| crystal | symmetry | lab value | theory | remark | formation enthalpy [eV/atom] |
|---|---|---|---|---|---|
| Ca4Ni intermetallic | Pm-3m | - | MACE-MPA-0 (machine-learned potential) | - | 0.0 |
| Li2RbPSe3S | Cm | - | r²SCAN+D4 | - | -1.0 |
| InGa2Al2As5 | I-4m2 | - | optB88-vdW | doubtful: it includes the strain energy of another functional's geometry | -0.4 |
| SrAgPt2Sn intermetallic | I-4m2 | - | optB88-vdW | - | -0.6 |
| antifluorite Rb2O | - | formation enthalpy = -330 kJ/mol (antifluorite, 298 K) | WC | doubtful: it includes the strain energy of another functional's geometry | -1.0 |
| Mg2LaAg2 intermetallic | I4/mmm | - | r²SCAN+SOC | - | -0.2 |
| Mg2PI | R3m | - | r²SCAN+D3(BJ) | doubtful: it includes the strain energy of another functional's geometry | -0.9 |
| cadmium lanthanum lead oxide CdLa2PbO6 | R3 | - | r2SCAN | - | -2.4 |